Crystal; Symmetry; Functional; Result
NaUVO6; Cmcm; r2SCAN+rVV10; atomic volume 16.2 Å³/atom
BaHgAsH; R3m; DFT-HSE06; "calculated smallest direct band-gap energy Eg,dir 1.96 eV; mass density 4.54 g/cm^3; formation energy ΔEcp relative to the most competing phases 265 meV/atom"
brannerite-type ZnV2O6; -; r2SCAN, of the electrons alone; "n 2.304; optical birefringence 0.269"
CsHgCl3; Pmm2; DFT-HSE06; calculated Eg 3.14 eV